Calculated properties

With r2SCAN+rVV10, we obtain for Cd5Te4Se in P3m1 a formation energy of -0.55 eV/atom.

With DFT-r2SCAN, we obtain for Ba3Si6O9N4 in P3 (at 600 K) a Λ_median of heat-carrying phonons of 13 nm, a median group velocity of heat-carrying phonons of 2.7 km/s and a median phonon scattering time for heat-carrying modes of 4.5 ps.

Calculations on Se in C222₁ with r2SCAN+rVV10 yield a P_s of 0.0 μC/cm².

With DFT-r2SCAN, we obtain for NbCoSn in F4̄3m a frequency of the strongest IR mode of 254 cm-1, an I_IR of the strongest band of 2306 km/mol, a total IR intensity of 2408 km/mol and a highest infrared-active longitudinal optical mode frequency of 316 cm-1.

Calculations on Ba₃La₄O₉ in R3 with DFT-r2SCAN yield a powder SHG coefficient of 1.93 pm/V, a maximum second-order NLO coefficient d for co-polarized fundamental and SH waves of 2.77 pm/V and a Miller's rule coefficient Δ of 0.074 pm/V.

With r2SCAN+rVV10, we obtain for GaTeS₃ in P2₁/c (at 300 K) a phonon frequency at 50% of cumulative κ_lat (grain size 100 nm) of 38 cm-1 and a phonon frequency at 90% of cumulative κ_lat (grain size 100 nm) of 167 cm-1.

With HSE06 + spin-orbit coupling, we obtain for n-type conduction in Ba₂ZrTiS₆ in R3̄m a S (900 K, doping 1e+18 cm⁻³) of -298 uV/K, a S (900 K, doping 1e+19 cm⁻³) of -311 uV/K, a S (900 K, doping 1e+20 cm⁻³) of -158 uV/K and a S (900 K, doping 1e+21 cm⁻³) of -84 uV/K.

With r2SCAN + spin-orbit coupling, we obtain for holes in LaAgO2 in R-3m a S (900 K, doping 1e+18 cm⁻³) of 911 uV/K, a S (900 K, doping 1e+19 cm⁻³) of 713 uV/K, a S (900 K, doping 1e+20 cm⁻³) of 515 uV/K and a S (900 K, doping 1e+21 cm⁻³) of 319 uV/K.

With r2SCAN + spin-orbit coupling, we obtain for YCuPb in P6₃mc (remark: The undoped crystal's own electrons and holes change the coefficient by 10 μV/K or more up to 10²⁰ per cm³ at 300 K, up to 10²⁰ at 600 K and up to 10²¹ at 900 K, and the second set's often at heavier doping and lower temperature too. Those values, of which some even have their sign reversed, hang on the overlap, and on giving electrons and holes the same relaxation time. r2SCAN can close a real gap. HSE06 gives these bands no gap) an undoped electrical conductivity over relaxation time along the a axis at room temperature of 82 ×10¹⁸ per Ω m s, an undoped electrical conductivity over relaxation time along the a axis at 600 K of 82 ×10¹⁸ per Ω m s, an undoped electrical conductivity over relaxation time along the a axis at 900 K of 82 ×10¹⁸ per Ω m s, a relaxation-time-normalized electrical conductivity of the undoped crystal parallel to the c axis at room temperature of 29 ×10¹⁸ per Ω m s, a relaxation-time-normalized electrical conductivity of the undoped crystal parallel to the c axis at 600 K of 30 ×10¹⁸ per Ω m s and a relaxation-time-normalized electrical conductivity of the undoped crystal parallel to the c axis at 900 K of 33 ×10¹⁸ per Ω m s.

With r2SCAN+rVV10, we obtain for B₂S₂O₉ in C2 (at 600 K) a Λ_median of heat-carrying phonons of 7.1 nm, a median group velocity of heat-carrying phonons of 3.4 km/s and a median phonon scattering time for heat-carrying modes of 2.1 ps.

Calculations on SnGe₃ in P4̄m2 with DFT-r2SCAN yield a nearest-neighbour Ge–Ge distance of 2.50 Å and a nearest-neighbour Sn–Ge distance of 2.62 Å.

With DFT-r2SCAN, we obtain for CuMg2InS4 in I-42m a maximum thickness-shear electromechanical coupling coefficient k² of 3.2 %, a largest effective transverse piezoelectric coefficient of a clamped film of 0.31 C/m2 and a maximum harvesting FOM (e_31,f)²/(ε_0ε_r) of 1.4 GPa.

With DFT-r2SCAN, we obtain for MgPdPt₄Sb in P4/mmm a resistivity at room temperature with current parallel to a of 10 μΩ cm and a resistivity parallel to c at room temperature of 9.8 μΩ cm.

With PBEsol + spin-orbit coupling, we obtain for hexagonal Laves phase MgIr₂ a resistivity at room temperature with current parallel to a of 55 μΩ cm and a resistivity parallel to c at room temperature of 43 μΩ cm.

With r2SCAN+rVV10, we obtain for Ge5As2Te8 in P-3m1 (remark: has imaginary modes) a lowest phonon frequency ω_min (imaginary shown as negative) of -90 cm-1.

With DFT-r2SCAN, we obtain for chalcopyrite InGaP2 in I-42d (remark: signs depend on the cell's orientation) an electro-optic tensor element r63 of -2.02 pm/V and an electro-optic tensor element r41 of -1.97 pm/V.

Calculations on alpha-ZnMoO₄ with DFT-r2SCAN yield a mean onsite force constant of the zinc atoms of 139 N/m, a mean onsite force constant of the molybdenum atoms of 960 N/m and a mean onsite force constant of the oxygen atoms of 262 N/m.

With DFT-r2SCAN, we obtain for γ-Cu₂V₂O₇ (at 300 K) a phonon frequency at 50% of cumulative κ_lat (grain size 100 nm) of 63 cm-1 and a phonon frequency at 90% of cumulative κ_lat (grain size 100 nm) of 266 cm-1.

Calculations on Sr₂ZnGe₂O₇ in P4̄2₁m with DFT-r2SCAN yield a Froehlich coupling parameter of the electron polaron of 2.40, an electron polaron stabilization energy of 121 meV, an electron polaron effective mass of 0.65 mₑ and a mean energy of the longitudinal polar phonons of 49 meV.

Calculations on Ga4V2O9 in P-3c1 (at 600 K) with r2SCAN+U yield a lattice thermal conductivity along the a axis within a single 100 nm grain of 2.8 W/mK, a lattice contribution to the thermal conductivity along b within one grain of size 100 nm of 2.8 W/mK and a lattice thermal conductivity along the c axis within a single 100 nm grain of 3.4 W/mK.

With DFT-r2SCAN, we obtain for LaIr₂GeSi in I4mm a plasma energy ħω_p of 4.1 eV, an RMS Fermi speed of 0.63 ×10⁶ m/s, a ħω_ln of 17 meV, a coupling-weighted RMS phonon energy of 22 meV, an EPC constant λ × second moment of the phonon energy ⟨ω²⟩ of 120 meV² and a phonon energy at 50% of the integrated e-ph coupling strength λ of 15 meV.

Calculations on BaGaAlTe₄ in P4/nbm with r2SCAN+rVV10 and r2SCAN yield a frequency of the strongest IR mode of 333 cm-1, an I_IR of the strongest band of 487 km/mol, a total IR intensity of 1612 km/mol and a highest infrared-active longitudinal optical mode frequency of 354 cm-1.

Calculations on V₂Fe₃Ge₂ in R3m (at 600 K) with DFT-r2SCAN yield a cubic force at classical thermal amplitudes (% of harmonic) of 17, a four-phonon scattering as a percentage of all scattering of heat-carrying phonons of 6 and a percentage of κ_lat carried by phonon coherences of 3.

With DFT-r2SCAN, we obtain for Na₃AgO₂ in Ibam a mean energy of the longitudinal polar phonons of 51 meV.